First-principles data

At the r²SCAN level, AgInTeSe (Pc) (P1 ordering, 50% unlike pairs) shows an energy of formation of -0.44 eV per atom.
At the GGA-PBEsol level, Sc4CP2 (I4/mmm) shows an energy of formation of -1.02 eV per atom.
According to GGA-PBEsol, PdCo7Ge4 (P-3m1) has an energy of formation of -0.19 eV per atom.
According to N12, W2AuSe4 (Fd-3m) has an energy of formation of 0.17 eV per atom.
According to WC, La3Cu2Ge4 (C2/m) (remark: doubtful: it includes the strain energy of another functional's geometry) has an energy of formation of -0.74 eV per atom.
At the DFT-LDA level, NbCoNiAl (F-43m) (remark: doubtful) shows an energy of formation of -0.44 eV per atom.
At the PET-OMAD-S (machine-learned potential) level, Y4AuAsSe2 (Imma) shows an energy of formation of -1.51 eV per atom.
At the GGA-PBEsol level, manganese distannide (MnSn2) (P4/mmm) (remark: not the ground state) shows an energy of formation of 0.16 eV per atom. Measurements on MnSn2 (tetragonal, I4/mcm) find a formation enthalpy of -27.4 kJ/mol (298 K).
At the r²SCAN level, AgHfNbC (P2/m) shows an energy of formation of -0.45 eV per atom.
At the HSE06+D3(BJ) level, Sn4Se5S3 (Pm) shows an energy of formation of -0.50 eV per atom.
At the GGA-PBEsol level, SrPtCuZn (R3m) shows an energy of formation of -0.45 eV per atom.
According to HSE, V2Al (I4/mmm) has an energy of formation of -0.27 eV per atom.
According to HSE, Co2FeNi6 (C2/m) has an energy of formation of -0.16 eV per atom.
At the SOGGA level, Mo4Pd3Pt (Fmm2) shows an energy of formation of -0.13 eV per atom.
According to GGA-PBEsol, RuRhCo6 (Pmm2) has an energy of formation of 0.10 eV per atom.
According to BEEF-vdW, hexagonal WC (P-6m2) has an energy of formation of -0.18 eV per atom. In the lab, it shows a formation enthalpy of -40.2 kJ/mol (298 K).